Computed values

HSE06 predicts that H at an interstitial site near the interface between (001)-oriented silicon and its SiO₂ overlayer in model 2 (7.0 Å into the Si from interface 2, bonded to 2 Si at charge +1, bonded to 1 Si at charge -1) (remark: one site in one model; this method missed its lab check) has an isotropic 29Si hyperfine parameter at the most spin-polarized atom in charge state 0 of -123.8 MHz.